DFT results

| Formula | Symmetry | Theory | Result |
|---|---|---|---|
| Ag2CdSiSe2S2 | C2 | r2SCAN meta-GGA | root mean square displacement (RMSD) of S along the crystallographic a axis at 298 K 0.125 Å; rms vibrational amplitude of S in the b direction at 298 K 0.130 Å; u_rms of S along c at 298 K 0.131 Å |
| orthorhombic strontium orthogermanate (Sr2GeO4) | Ama2 | r2SCAN meta-GGA | root mean square displacement (RMSD) of O along the crystallographic a axis at 298 K 0.108 Å; rms vibrational amplitude of O in the b direction at 298 K 0.127 Å; u_rms of O along c at 298 K 0.103 Å |
| monoclinic BaO8P2Pd | C2/m | r2SCAN meta-GGA | root mean square displacement (RMSD) of P along the crystallographic a axis at 298 K 0.069 Å; rms vibrational amplitude of P in the b direction at 298 K 0.065 Å; u_rms of P along c at 298 K 0.070 Å; root mean square displacement (RMSD) of O along the crystallographic a axis at 298 K 0.101 Å; rms vibrational amplitude of O in the b direction at 298 K 0.102 Å; u_rms of O along c at 298 K 0.092 Å |
| SrBi2O4 | I41 | r2SCAN meta-GGA | u_rms of Sr along c at 298 K 0.109 Å; r.m.s. amplitude of thermal vibration of Sr transverse to the c-axis at T = 298 K 0.117 Å; u_rms of Bi along c at 298 K 0.111 Å; r.m.s. amplitude of thermal vibration of Bi transverse to the c-axis at T = 298 K 0.101 Å; u_rms of O along c at 298 K 0.144 Å; r.m.s. amplitude of thermal vibration of O transverse to the c-axis at T = 298 K 0.128 Å |
| monoclinic AsBFH4NO4 | Cc | r2SCAN+rVV10 | root mean square displacement (RMSD) of N along the crystallographic a axis at 298 K 0.126 Å; rms vibrational amplitude of N in the b direction at 298 K 0.121 Å; u_rms of N along c at 298 K 0.112 Å; root mean square displacement (RMSD) of H along the crystallographic a axis at 298 K 0.193 Å; rms vibrational amplitude of H in the b direction at 298 K 0.182 Å; u_rms of H along c at 298 K 0.182 Å |
| orthorhombic AsGePZn | I212121 | r2SCAN meta-GGA | root mean square displacement (RMSD) of Zn along the crystallographic a axis at 298 K 0.098 Å; rms vibrational amplitude of Zn in the b direction at 298 K 0.097 Å; u_rms of Zn along c at 298 K 0.099 Å; root mean square displacement (RMSD) of Ge along the crystallographic a axis at 298 K 0.083 Å; rms vibrational amplitude of Ge in the b direction at 298 K 0.082 Å; u_rms of Ge along c at 298 K 0.080 Å |
| rhombohedral cadmium(II) sulfide (CdS) | R3m | r2SCAN+rVV10 | u_rms of Cd along c at 298 K 0.145 Å; r.m.s. amplitude of thermal vibration of Cd transverse to the c-axis at T = 298 K 0.136 Å; u_rms of S along c at 298 K 0.129 Å; r.m.s. amplitude of thermal vibration of S transverse to the c-axis at T = 298 K 0.123 Å |
| monoclinic KVO2(SeO4)·3H2O | P21 | r2SCAN meta-GGA | root mean square displacement (RMSD) of H along the crystallographic a axis at 298 K 0.183 Å; rms vibrational amplitude of H in the b direction at 298 K 0.195 Å; u_rms of H along c at 298 K 0.189 Å; root mean square displacement (RMSD) of Se along the crystallographic a axis at 298 K 0.083 Å; rms vibrational amplitude of Se in the b direction at 298 K 0.106 Å; u_rms of Se along c at 298 K 0.108 Å |
| orthorhombic CH3CsN2O | P212121 | r2SCAN+rVV10 | root mean square displacement (RMSD) of H along the crystallographic a axis at 298 K 0.183 Å; rms vibrational amplitude of H in the b direction at 298 K 0.207 Å; u_rms of H along c at 298 K 0.186 Å |
| tetragonal Ga3K | I-4m2 | r2SCAN meta-GGA | u_rms of K along c at 298 K 0.148 Å; r.m.s. amplitude of thermal vibration of K transverse to the c-axis at T = 298 K 0.164 Å; u_rms of Ga along c at 298 K 0.104 Å; r.m.s. amplitude of thermal vibration of Ga transverse to the c-axis at T = 298 K 0.113 Å |
| SmBS3 | Pna21 | r2SCAN meta-GGA | root mean square displacement (RMSD) of S along the crystallographic a axis at 298 K 0.109 Å; rms vibrational amplitude of S in the b direction at 298 K 0.114 Å; u_rms of S along c at 298 K 0.095 Å |
| GdScBr6 | C2 | r2SCAN+rVV10 | root mean square displacement (RMSD) of Gd along the crystallographic a axis at 298 K 0.134 Å; rms vibrational amplitude of Gd in the b direction at 298 K 0.131 Å; u_rms of Gd along c at 298 K 0.170 Å; root mean square displacement (RMSD) of Sc along the crystallographic a axis at 298 K 0.135 Å; rms vibrational amplitude of Sc in the b direction at 298 K 0.133 Å; u_rms of Sc along c at 298 K 0.143 Å |